Simulation summary

We ran r2SCAN+rVV10 on Sn-119 Mossbauer data on orthorhombic AuScSnTe3 in No. 63 and found that its Sn isomer shift δ (vs. CaSnO3 or SnO2) is 3.53 mm/s, its nuclear quadrupole splitting of Sn is 0.21 mm/s, its electric field gradient V_zz at Sn is -2.40 ×10²¹ V/m² and its electric field gradient asymmetry η at the tin nucleus is 0.51.
We ran r2SCAN on Ti2Ag3 in P4/nmm and found that its atomic volume is 17 Å³ per atom.
When Y6Sn2ON in Fm-3m is calculated with r2SCAN, the bulk modulus is 92 GPa.
When orthorhombic V5Si in No. 65 is calculated with r2SCAN, the density of electronic states at ε_F is 0.91 per eV per atom.
When triclinic C12H14O10 in No. 2 is calculated with r2SCAN+rVV10 shifted to the HSE06 gap, the n (λ = 589 nm, E at 18° to a) is 1.56, the refractive index n for 589 nm light polarised nearly perpendicular to (010) is 1.79 and the refractive index n for 589 nm light polarised at 19° to the c axis is 1.85.
We ran r2SCAN on monoclinic TiFe6Al5 in No. 12 and found that its electric field gradient V_zz at Ti is 1.28 ×10²¹ V/m², its electric field gradient asymmetry η at the titanium nucleus is 0.51, its unsigned quadrupole coupling constant (QCC) of Ti is 7.64 MHz and its position of the highest-frequency peak in the titanium NQR spectrum is 1.59 MHz.
When cubic Laves phase PuNi2 in No. 227 is calculated with r2SCAN, the largest sphere-integrated spin magnetic moment is 4.66 Bohr magnetons.
We ran r2SCAN on Sc4Pt7Ga6 in Im-3m and found that its average Sc Bader charge is 1.70 e, its average Pt Bader charge is -1.26 e and its average Ga Bader charge is 0.34 e.
We ran r2SCAN on cubic NaTl2RhF6 in No. 225 and found that its bulk modulus is 52 GPa.
When monoclinic Mg7Ag3 in No. 12 is calculated with r2SCAN, the real dielectric function ε_1(633 nm) is -26 and the imaginary relative permittivity (2nk) at 633 nm is 17.
When Ba2CuFe2F14 in C2/c is calculated with r2SCAN+U, the saturation magnetisation μ_0M_s is 0.30 T.
We ran r2SCAN on tetragonal Ta2Co5ZnB2 in No. 127 and found that its density of electronic states at ε_F is 0.50 per eV per atom.
We ran r2SCAN on Cs2UO2F4 in C2/m and found that its Cs 5p PDOS per atom integrated over occupied states is 5.9, its occupied Cs 5p band center relative to the valence band maximum is -5.58 eV, its U 6d PDOS per atom integrated over occupied states is 1.6, its occupied U 6d band center relative to the valence band maximum is -3.02 eV, its U 5f PDOS per atom integrated over occupied states is 2.6 and its occupied U 5f band center relative to the valence band maximum is -1.52 eV.
We ran r2SCAN on orthorhombic Pt2In2Ga in No. 71 and found that its C11 is 237 GPa, its C12 is 100 GPa, its C13 is 84.8 GPa, its C22 is 304 GPa, its C23 is 59.9 GPa and its C33 is 177 GPa.
We ran r2SCAN+rVV10 on trigonal W2MoTe4S2 in No. 156 and found that its interband absorption edge is 1.28 eV, its fraction of incident sunlight absorbed by an opaque specimen is 60 %, its daylight transmittance of a 10 nm film is 32 %, its hyperbolic window width is 0.00 eV and its average interband contribution to Im(ε) in the 800–2500 nm range is 1.1.
When monoclinic Rb2TbErTe4 in No. 10 is calculated with r2SCAN+rVV10 shifted to the HSE06 gap (remark: 4f levels left out), the theoretical absorption threshold measured from the band-gap energy is 0.93 eV, the photon energy at which the direct absorption coefficient reaches 10 μm⁻¹ is 2.94 eV, the direct optical absorption coefficient α at λ = 589 nm is 0.019 per μm and the ideal solar conversion efficiency of a 0.5 micron thick PV cell without phonon-assisted absorption is 4.9 %.